First-principles data

Crystal & Case & Functional & Remark & Ionization rate constant Kiz for Maxwellian electrons at Te = 2 eV [m³/s] & Ionization rate constant Kiz for Maxwellian electrons at Te = 3 eV [m³/s] & Ionization rate constant Kiz for Maxwellian electrons at Te = 5 eV [m³/s] & Ionization rate constant Kiz for Maxwellian electrons at Te = 10 eV [m³/s] \\
\hline
gaseous nPrNH2 & name: propylamine & binary-encounter-Bethe (BEB) theory on Hartree-Fock orbitals with an ωB97M-V threshold & not checked against measurements & 2e-16 & 1.7e-15 & 1.2e-14 & 6.8e-14 \\
gaseous IrFCl & name: chlorofluoroiridium & binary-encounter-Bethe (BEB) theory on Hartree-Fock orbitals with an ωB97M-V threshold & not checked against measurements; Hartree-Fock's electronic state may differ from DFT's & 1e-16 & 1.1e-15 & 8.5e-15 & 5e-14 \\
gaseous Hf(CF3)Cl3 & name: trichloro(trifluoromethyl)hafnium & binary-encounter-Bethe (BEB) theory on Hartree-Fock orbitals with an ωB97M-V threshold & not checked against measurements; Hartree-Fock's electronic state may differ from DFT's & 1.2e-16 & 1.5e-15 & 1.3e-14 & 8.7e-14 \\
gaseous Mo(Me-amd) & name: (N,N'-dimethylacetamidinato)molybdenum & binary-encounter-Bethe (BEB) theory on Hartree-Fock orbitals with an ωB97M-V threshold & not checked against measurements; Hartree-Fock's electronic state may differ from DFT's & 2.3e-15 & 9.7e-15 & 4e-14 & 1.6e-13 \\